We ran B2GP-PLYP-D3(BJ)//ωB97X-D3(BJ) on MoBr⁻ formation by electron attachment to gas-phase MoClBr with loss of a neutral chlorine atom (remark: not checked against measurements) and found that its 0 K thermochemical threshold energy is 2.72 eV.
When breakdown of CH3NCH already adsorbed on Si/Ti-terminated Ti5Si3(0001) into CH3* and HCN* is calculated with rev-vdW-DF2 (remark: not checked against measurements; the program warned about an electronic state), the ΔE_rxn (species adsorbed separately) is -1.77 eV.
We ran transition-state theory on rev-vdW-DF2//r2SCAN+rVV10 on the reaction RuCp2 → C10H9Ru* + H* (by C-H scission, with the H going to the surface's N; RuCp2 = bis(cyclopentadienyl)ruthenium) at a full inhibitor layer of aniline (bound by aniline → C6H6N* + ½ H2; 4.5 per nm²) on TiN(100) (clean surface) (lateral cell area 1.78 nm², under 10 Pa of gas) (remark: not checked against measurements; from a constrained structure, not a true saddle; its electronic state is in doubt; the final products' energy is unknown; with estimated vibrations) and found that its log10 of the site-normalised net rate (s⁻¹) at 150 °C, parallel reactions not considered is -51.6, its log10 of the site-normalised net rate (s⁻¹) at 250 °C, parallel reactions not considered is -41.7 and its log10 of the site-normalised net rate (s⁻¹) at 350 °C, parallel reactions not considered is -34.9.
We ran DFT (LDA) on wurtzite AlN with Ca on 16.7% of the cation sites and Zr on 16.7% of the cation sites ((0001) film at -1% biaxial strain, one quasi-random Al32Ca8Zr8N48 cell) (remark: not checked against measurements) and found that its a-axis lattice parameter is 3.252 angstrom and its lattice parameter c is 5.144 angstrom.
We ran DFT (r2SCAN) on cubic Laves phase Al2La (remark: not checked against measurements) and found that its electron-phonon coupling strength λ is 0.661, its transport electron-phonon coupling constant λ_tr is 0.635 and its ω_log is 15.0 meV.
When the reaction O-Ru(C5H5)* + H2O + H2O → O-Ru(OH)* + CpH + H2O (co-reactant's ligand exchange; following O-H* + RuCp2 → O-Ru(C5H5)* + CpH; the grafted Ru is bonded to one O and one OH of the surface) on α-cristobalite SiO2(101) with single silanols (one OH per surface Si) at 4.9 per nm² (surface supercell of 1.63 nm²) is calculated with ωB97M-V//r2SCAN+rVV10 (remark: not checked against measurements), the co-adsorption energy of both molecules before reaction, negative if bound is -1.61 eV, the energy of the separated products relative to the separated reactants is 2.44 eV and the E(separated products, best site found) − E(separated reactants) is 2.29 eV.
We ran rev-vdW-DF2 on WOF3 (P212121) (remark: not checked against measurements; open d shells are described poorly without a U) and found that its E_form (from solid W and O₂ gas and F₂ gas) is -2.5 eV/atom.
When the reaction Co(Cp)* → Co* + (Cp)* on Co/Si-terminated CoSi(100) is calculated with optB88-vdW//rev-vdW-DF2 (remark: the same calculation in rev-vdW-DF2 missed its lab check; a much lower path may exist; DFT didn't follow the whole path), the intrinsic activation energy of the surface step, from the adsorbed reactant is 2.14 eV.